Simulation summary

DFT-r2SCAN run on A15 Ti3Ir [Pm-3n], Zr_{Ir}, 1-in-8 replacement finished: energy of substitution = 3.45 eV
PET-MAD-S 1.6 (machine-learned potential) run on Cu2HgSnSeTe3 [Cm], Br substituting for Se, 1 in 4 finished: energy of substitution = 0.14 eV